Calculated properties

Calculations on S adsorbed on Mo(110) (S areal density 1.8 nm⁻², minimum-energy site) with rev-vdW-DF2 yield a largest displacement of a host atom of 0.09 Å and a strain energy of the host lattice of 0.17 eV.
With rev-vdW-DF2, we obtain for subsurface interstitial O under the Si-terminated C54-TiSi2(111) surface (axes a < b < c, 1.5 O atoms/nm², most stable site 2.15 to 4.3 Å deep) (remark: the clean surface is partly reconstructed) a largest displacement of a host atom of 0.40 Å and a strain energy of the host lattice of 0.97 eV.
With rev-vdW-DF2, we obtain for S adsorbed on Rh(111) (S areal density 1.8 nm⁻², minimum-energy site) a largest displacement of a host atom of 0.10 Å and a strain energy of the host lattice of 0.16 eV.
Calculations on the TS geometry for migration of atomic nitrogen into Ru(0001) (the most weakly bound atom of an adsorbed layer of 5.2 N atoms/nm² (3 per cell), with the others left on the surface, between its most stable site up to 2.15 Å deep and that 2.15 to 4.3 Å deep) with rev-vdW-DF2 yield a largest displacement of a host atom (in the cell, from all its N atoms together) of 0.30 Å and a strain energy of the host lattice (in the cell, from all its N atoms together) of 2.72 eV.
Calculations on C at a subsurface interstitial site of Si-terminated CoSi2(111) (2.0 C atoms/nm², lowest-energy site within 2.58 Å below the surface) with rev-vdW-DF2 yield a largest displacement of a host atom of 1.13 Å and a strain energy of the host lattice of 1.32 eV.